Computed values

| Formula | Symmetry | Theory | Average Nb-site bond length (first coordination sphere) [Å] |
|---|---|---|---|
| WTiNb2O8 | No. 8 | r2SCAN | 2.048 |